First-principles data

In dangling bond with two As and one O back bonds near the interface between Al2O3 and In-terminated InAs(001), 0.7 Å into the InAs from interface 2, the lower cation-terminated (001) face of InAs against Al2O3, total charge +1, reaction: In-H + H in a bond of the channel → bare In + H2
functional: HISS
remark: one path at one site in one model; not checked against measurements
energy of the initial structure minus the summed energies of a lone neutral dangling bond, a gas-phase H2 molecule and a hole at the InAs VB maximum: -0.18 eV
transition-state energy relative to an isolated neutral dangling bond, gas-phase H2 and a hole at the valence-band maximum of InAs: 0.67 eV
E_final − [E(isolated DB⁰) + E(H2, gas) + E(h⁺ at InAs VBM)]: -0.94 eV